Simulation summary

Formula & Symmetry & Case & Theory & Work function [eV] \\
\hline
ZrTiN2 & P-3m1 & (10-10) surface, 6.3 Å film & hybrid DFT (HSE06) & 3.87 \\